Computed values

We ran ωB97X-D3(BJ) on gaseous TiCl4(NH3)⁻ (doublet, anion of: amminetetrachlorotitanium) and found that its maximum Cl–Ti–N valence angle is 177 °.